rev-vdW-DF2 gives the band of the umbrella of GeH3 bonded to Si (one mode per cell) at the reacting site after the step GeH4(g) → GeH3* + H* (at two bonded surface atoms (bare Si and bare Si)) on otherwise H-covered Si(110) (1.3 nm² cell) (remark: not checked against measurements; the product may have lower forms) an integrated IR absorption intensity per cell, polarised along the surface normal of 77 km/mol.